[r²SCAN] tetragonal RuNi2V5 in P4/mmm, No. 123: bulk modulus B = 208 GPa